DFT (LDA) run on cadmium mercury tin selenide (CdHgSn2Se2) (space group Pm, #6) (remark: doubtful: it includes the strain energy of another functional's geometry) finished: energy of mixing from HgSnSe and CdSnSe in the P3m1 structure = 1.360 meV/atom
DFT (r2SCAN) run on CdHg3Sn4Se4 (space group P3m1) finished: energy of mixing from HgSnSe and CdSnSe in the P3m1 structure = 6.472 meV/atom